{"compound": "monoclinic AlCoLaO6Y(111)", "space_group": "Pc", "system": "without spin polarization", "method": "DFT-r2SCAN", "surface energy per unit area [J/m2]": 1.58}
{"compound": "rhombohedral GeO12P3Sb", "space_group": "R-3", "method": "DFT-r2SCAN", "net magnetization [Bohr magnetons per atom]": 0.00}
{"compound": "tetragonal Cs2Ge2Se5", "space_group": "I-42m", "method": "DFT-HSE06", "theoretical energy band gap [eV]": 2.64}
{"compound": "triclinic GdLa3O24W6", "space_group": "P1", "method": "DFT-r2SCAN", "shear elastic modulus [GPa]": 31, "modulus of elasticity [GPa]": 81}